The reaction Si-O + HCl → Si-Cl + H-O of one molecule with one Si-O bond in non-crystalline silicon oxycarbide containing 9 atom % C but no H (simulation cell Si42C10O64) (at one 1.67 Å bond picked as typical, with the attacked Si bonded to 3 O and 1 C, and the leaving O to 2 Si at an angle of 131° to the bond) was studied in transition-state theory on r²SCAN+rVV10 (remark: not checked against measurements; the glass is a bond-switching model; may be several orders of magnitude too high; no tunnelling or back reaction), where its log₁₀ k (k in s⁻¹, from the reactant complex, 25 °C) equals -25.4 and its decadic logarithm of the rate in s⁻¹, normalised per bond, with the dissolved molecules in equilibrium with 1 bar of gas at 25 °C equals -25.4.
thermally activated (plasma-free) ALD of Al3Ti on Al3Ti(110) with Al termination, exposures in the order TiF4, Al(CH3)2Cl, H2 (doses: 10 Pa for 2 s then 100 Pa for 10 s then 100 Pa for 10 s, with 5 s purges) was studied in a mean-field microkinetic model on optB88-vdW//rev-vdW-DF2 (worse than guessing on published processes) (remark: this model missed its lab check; saturation is unsure, as dense layers rebuild the surface; no growth of Al3Ti, with solid TiC favoured; that may be false, as this functional puts deposition too far uphill; the co-reactant alone keeps depositing its own metal; the outcome rests on a by-product's vapour pressure, which is very unsure), where its net Al GPC at 300 °C equals 0.20 atoms/nm² and its net Ti GPC at 300 °C equals 0.10 atoms/nm².
Within LAK ΔSCF on r²SCAN geometries, a Ga atom (neighbours O at 1.83, 1.84, 1.87 and 1.90 Å; nearest metal Ga at 2.87 Å; 2.75 Å from the defect) at interstitial H (charge +1; as a hydroxyl; nearest metals Ga at 2.5 Å, In at 2.7 Å, Ga at 2.8 Å, In at 3.1 Å and Ga at 3.2 Å) in In-Ga-Zn oxide (amorphous, 1:4:1 metal atomic ratio) (remark: not checked against measurements; a learned potential made the glass; without the cell's charged background, about 0.2 eV higher per unit of positive charge) is found to have a gallium 2p core-level binding energy minus its mean value in the film without defects of 0.11 eV.
The reaction Ru(tmm)(CO)3 → Ru(tmm)(CO)2* + CO* (Ru(tmm)(CO)3 = tricarbonyl(trimethylenemethane)ruthenium) at a full inhibitor layer of C6H6 (bound by C6H6 → C6H6*; 2.5 per nm²) on bare Ru(0001) (1.57 nm² cell) was studied in r²SCAN+rVV10 (remark: not checked against measurements; includes a rearrangement of the surface; the inhibitors move aside, over an unknown barrier; the top may be a constrained point on the way into the layer), where its transition-state energy referenced to the reactants at infinite separation equals 1.12 eV and its transition-state energy difference between the inhibited and uninhibited surfaces (inhibited − uninhibited, each at its best site) equals 5.05 eV.
oxygen atom at a regular site near the amorphous Al2O3/amorphous InGaZn4O7 interface (5.1 Å into the amorphous Al2O3 from interface 2, total charge +1, reaction: O-H → H on another O, sought towards the channel's middle) was studied in r2SCAN (remark: one path at one site in one model; the products have a lower arrangement; only H's modes are counted; not checked against measurements), where its zero-point energy correction to the forward activation energy, with hydrogen equals -0.112 eV, its ΔE_ZPE‡ (forward, D) equals -0.079 eV, its ΔZPE of the reverse barrier with hydrogen equals -0.125 eV, its ZPVE correction to the reverse reaction barrier with D equals -0.088 eV, its ZPE(final state) − ZPE(initial state), H isotope equals 0.012 eV and its change in reaction energy due to zero-point energy, deuterated equals 0.009 eV.
Within PBEsol ΔSCF on r²SCAN+rVV10 geometries, a surface N atom (bonded to H and 2 Si; 0.3 Å below the adsorbate-free surface's top heavy atom) beside reacted H2O (split into OH (on Si) and H (on N)) on clean β-Si3N4(0001) slab (coverage 0.67 per nm²) (remark: its lab check passed, but had no case like this; the surface is metastable, as it has a lower form; other products may be lower) is found to have a N 1s binding energy (referenced to the vacuum level of the adsorbate-free surface, calibrated to one measured line) of 403.51 eV and a N 1s core-level shift with respect to the substrate line of 0.70 eV.
the reaction CCHCHCO* + O* → CCCHCO* + OH* on Mo(110) was studied in RPBE//rev-vdW-DF2, where its transition-state energy relative to the separately adsorbed reactants equals 2.14 eV.
an isolated neutral B–Rh atom pair (lowest electronic state found, head-on collision, by centre-of-mass energy) was studied in scalar-relativistic MP2 (remark: not checked against measurements), where its closest-approach distance at 1000 eV equals 0.3822 Å and its closest-approach distance at 3000 eV equals 0.2428 Å.
Within ωB97M-V//ωB97X-D3(BJ), BrF⁺ → Br⁺ + F in the gas phase (remark: not checked against measurements) is found to have an energy change on dissociation at 0 K of 2.61 eV.
Within PW6B95-D3(BJ)//ωB97X-D3(BJ), the complex formed between PtCl2(CO)2 and SiCl3 prior to the gas-phase abstraction yielding PtCl(CO)2 and SiCl4 (doublet) (remark: not checked against measurements; strong spin-orbit coupling is left out) is found to have a H(298 K) − ΣH(free reactants, 298 K) of -67.7 kJ mol⁻¹.
an adlayer of atomic N on Al-terminated D023-ZrAl3(110) (1.47 nm² cell) was studied in r²SCAN+rVV10//rev-vdW-DF2 (remark: not checked against measurements; the surface itself rearranges; lies above a mixture of thinner and denser layers in rev-vdW-DF2), where its integral formation energy per adsorbate at 4.1 nm⁻², referred to gaseous N2 equals -1.35 eV and its integral formation energy per adsorbate at 6.1 nm⁻², referred to gaseous N2 equals -1.29 eV.
Within ωB97M-V//PBE0-D3(BJ), the gas-phase reaction CoCp(CO)(PEt3) → CoCp(CO) + PEt3 (remark: this method missed its lab check; unsure, as CCSD(T) disagrees) is found to have a ΔH_diss(298 K) of the bond of 132.3 kJ mol⁻¹, a ΔG_rxn at 298 K and 1 bar of 70 kJ mol⁻¹, a ΔG_rxn at 500 K and 1 bar of 26 kJ mol⁻¹ and a ΔG_rxn at 700 K and 1 bar of -17 kJ mol⁻¹.
Within scalar-relativistic CCSD(T), an isolated pair of neutral Li and Xe atoms (lowest electronic state found, head-on collision, by centre-of-mass energy) (remark: not checked against measurements) is found to have a closest-approach distance at 1000 eV of 0.3427 Å and a closest-approach distance at 3000 eV of 0.208 Å.
the gas-phase dissociation SbI2 → SbI + I was studied in B2GP-PLYP-D3(BJ)//ωB97X-D3(BJ) (remark: not checked against measurements), where its ΔE_diss(0 K) equals 2.06 eV.
Within r²SCAN on HSE06 geometries, H in an interstitial position in silicon-I (charge 0, spin 1/2, about D3d symmetry, nucleus: Si with 4 Si at 2.36 Å, 6.68 Å from the atom with the most spin, mean of 6 alike) (remark: this charge is never the stable one; probably depends on the cell's size) is found to have a spin-up minus spin-down electron count in the atom's Voronoi cell of 0.001 electrons.
the gas-phase reaction WF5(NHMe) → WF5 + NHMe was studied in ωB97M(2)//PBE0-D3(BJ) (remark: not checked against measurements), where its ΔH_diss(298 K) of the bond equals 327.6 kJ mol⁻¹.
Within transition-state theory on HSE06-D3(BJ)//r²SCAN+rVV10, the reaction MoCp2H2 → MoH(C5H5)2* + H* (MoCp2H2 = bis(cyclopentadienyl)dihydridomolybdenum) on hydroxylated monoclinic ZrO2(-111), with 4.5 bridging OH per nm² (1.33 nm² cell, gas at 10 Pa) (remark: r2SCAN+rVV10 missed its lab check on sticking probabilities; includes a rearrangement of the surface; the product can fall back, so it assumes a further step that takes 1 s; with estimated vibrations) is found to have a common logarithm of the net per-site reaction rate in s⁻¹ at 150 °C, competition from other reactions ignored of -16.2, a common logarithm of the net per-site reaction rate in s⁻¹ at 250 °C, competition from other reactions ignored of -13.0, a common logarithm of the net per-site reaction rate in s⁻¹ at 350 °C, competition from other reactions ignored of -11.6 and a common logarithm of the net per-site reaction rate in s⁻¹ at 450 °C, competition from other reactions ignored of -11.8.
Within RPBE ΔSCF on r²SCAN+rVV10 geometries, a C atom (bonded to 3 H and Al, and to Ta of the surface; one of 2 alike) of intact adsorbed AlMe3 on clean cubic TaN(100) in a distorted geometry (coverage 0.65 per nm²) (remark: its lab check passed, but had no case like this; the thin slab distorts; the surface is metastable, as it has a lower form; the slab is probably too thin, so it may be 0.4 eV off) is found to have a C 1s binding energy (referenced to the Fermi level, calibrated to one measured line) of 284.67 eV.
An O atom (neighbours Ga at 1.84 Å (which has 4 O), In at 2.15 Å (5 O), In at 2.16 Å (6 O); 3.11 Å from the defect) at an O vacancy holding one H (charge -1; as H on metal; the missing O was bonded to 2 In and 1 Ga; nearest metals Ga at 1.5 Å, In at 1.7 Å, In at 2.3 Å, Ga at 3.8 Å and In at 3.9 Å) in In-Ga-Zn oxide (amorphous, 2:1:1 metal atomic ratio) was studied in LAK ΔSCF on r²SCAN geometries (remark: not checked against measurements; a learned potential made the glass; metals trap two of the electrons, and in HSE06 such forms are almost never as stable as charge +1; without the cell's charged background, about 0.2 eV higher per unit of positive charge), where its oxygen 1s core-level binding energy minus its mean value in the film without defects equals -0.21 eV.
Within r²SCAN + defect scattering theory, O in an interstitial position in lithium aluminide (Fd-3m) (remark: not checked against measurements) is found to have a Δρ0/c in the dilute limit of 131 μΩ cm per at.%.
an isolated neutral Ne–Lu atom pair (lowest electronic state found, spin-unrestricted) was studied in scalar-relativistic r²SCAN, where its expectation value of the S² operator with the atoms 2 Å apart equals 0.82, its expectation value of the S² operator with the atoms 2.2 Å apart equals 0.83, its expectation value of the S² operator with the atoms 2.4 Å apart equals 0.89, its expectation value of the S² operator with the atoms 2.6 Å apart equals 0.89, its expectation value of the S² operator with the atoms 2.8 Å apart equals 0.89 and its expectation value of the S² operator with the atoms 3 Å apart equals 0.89.
Within HSE06-D3(BJ)//r²SCAN+rVV10, the reaction In* + 3 F* + 2 CH3OH(g) → In vacancy + InF(OCH3)2(g) + 2 HF(g) at a top In atom (originally bonded to 6 F) on InF3(01-12) (1.17 nm² cell) (remark: r2SCAN+rVV10 missed its lab check on which materials etch) is found to have an energy of the overall reaction per atom removed of 5.46 eV.
Within ωB97M-V//ωB97X-D3(BJ), the gas-phase reaction Hf(CH3O)3Cp + HOSiH2OSiH2OH → Hf(OSiH2OSiH2OH)(CH3O)2Cp + CH3OH (path: direct proton transfer from the second OH; second reactant: a molecular model of a pair of neighbouring silanols; surface modeled: silica) is found to have a transmission coefficient κ (Eckart tunneling, highest TS, 100 °C) of 1, a transmission coefficient κ (Eckart tunneling, highest TS, 200 °C) of 1, a transmission coefficient κ (Eckart tunneling, highest TS, 300 °C) of 1 and a transmission coefficient κ (Eckart tunneling, highest TS, 400 °C) of 1.
Within scalar-relativistic Hartree-Fock, an isolated pair of neutral Sc and Re atoms (lowest electronic state found, head-on collision, by centre-of-mass energy) (remark: not checked against measurements) is found to have a closest-approach distance at 300 eV of 0.846 Å, a closest-approach distance at 1000 eV of 0.622 Å and a closest-approach distance at 3000 eV of 0.4427 Å.
An O atom (bonded to 2 In and 2 Zn; 2.95 Å from the defect) at an O vacancy holding one H (charge -1; as H on metal; the missing O was bonded to 2 In and 1 Zn; nearest metals Zn at 1.8 Å, In at 2.1 Å, In at 2.3 Å, In at 3.3 Å and In at 3.4 Å) in In-Ga-Zn oxide (amorphous, 2:1:3 metal atomic ratio) was studied in LAK on r²SCAN geometries (remark: such values missed their lab check; a learned potential made the glass; metals trap two of the electrons, and in HSE06 such forms are almost never as stable as charge +1; includes a lasting rearrangement of the glass), where its NQCC C_Q for ¹⁷O equals -1.87 MHz.
Within r2SCAN, an O atom (bonded to 2 Ga and 1 Zn; to 1 In, 2 Ga and 1 Zn without the defect; 3.45 Å from the defect) at interstitial H (charge +1; as a hydroxyl; nearest metals Ga at 2.6 Å, Zn at 2.6 Å, Ga at 2.6 Å, Ga at 2.9 Å and Ga at 3.3 Å) in amorphous In-Ga-Zn oxide (In:Ga:Zn = 2:3:1) (remark: not checked against measurements; a learned potential made the glass; without the cell's charged background, about 0.2 eV higher per unit of positive charge; with the core hole its sign may differ) is found to have an initial-state O 1s core-level binding energy shift relative to the O average in the defect-free film of 0.35 eV and an initial-state contribution to the O 1s binding energy shift, referenced to the same atom with no defect present of 0.27 eV.
a 6-layer stack of MoS2 in AbA BcB AbA BcB AbA BcB stacking (sites lettered from the bottom, anions in capitals) was studied in rev-vdW-DF2 (remark: not checked against measurements), where its E_VBM − E_vac (top side) equals -5.540 eV and its E_CBM w.r.t. the vacuum above the top surface equals -4.618 eV.
An In atom (bonded to 5 O; 2.81 Å from the defect) at interstitial H (charge -1; as a hydroxyl; nearest metals Ga at 2.4 Å, In at 2.8 Å, In at 2.8 Å, Ga at 2.9 Å and Zn at 2.9 Å) in low-density a-InGaZnO4 (ρ = 5.53 g/cm³) was studied in HSE06 on r²SCAN geometries (remark: such values missed their lab check, which had only other elements; a learned potential made the glass; it may ionize in a larger cell; metals trap two of the electrons, and in HSE06 such forms are almost never as stable as charge +1; includes a lasting rearrangement of the glass), where its C_Q (e²qQ/h) of ¹¹⁵In equals -138 MHz.
Within transition-state theory on ωB97M-V//r²SCAN+rVV10, the reaction [C2H3O2]* + Hf(NMe2)4 → NMe2* + [C2H3O2]Hf(NMe2)3 (Hf(NMe2)4 = tetrakis(dimethylamido)hafnium) at a full inhibitor layer of acetic acid (bound by AcOH + OH* → C2H3O2* + H2O; 3.4 per nm²), less one molecule per cell, on a-SiO2 with an OH site density of 4.1 sites/nm² (1.45 nm² cell, gas at 10 Pa) (remark: not checked against measurements; an unconfirmed saddle; one patch of a glass that a learned potential made; the slab has a lower form; with estimated vibrations) is found to have a log10(k/s⁻¹) from the adsorbed state at 250 °C of 10.4.
the reaction Ti(N(CH3)2)2(NH3)Cl* → Ti(N(CH3)2)2Cl* + NH3* on N/Ti-terminated TiN(100) was studied in optB88-vdW//rev-vdW-DF2 (remark: the same calculation in rev-vdW-DF2 missed its lab check; no saddle was found on the path), where its forward barrier on the proposed reaction coordinate, measured from the adsorbed reactant equals 0.32 eV.
An O atom (bonded to 2 In and 1 Ga at 1.84 to 2.38 Å) in indium gallium oxide (amorphous, 1 In per 1 Ga) (defect-free, quenched sample 3) was studied in r2SCAN (remark: such values missed their lab check; a learned potential made the glass), where its NQCC C_Q for ¹⁷O equals 5.58 MHz and its quadrupole asymmetry parameter η equals 0.43.
Within rev-vdW-DF2//r²SCAN+rVV10, the reaction HF(g) → HF(surface, split or whole) on initially bare amorphous HfO2, after adsorbing 10.0 HF per nm² (1.20 nm² cell) (remark: not checked against measurements; a rebuilt layer, which a real surface needn't reach; one patch of a glass that a learned potential made) is found to have a ΔEr averaged over coverage from 0 to this value of -1.38 eV and a coverage-averaged reaction energy, 7.5 nm⁻² → this coverage of -1.03 eV.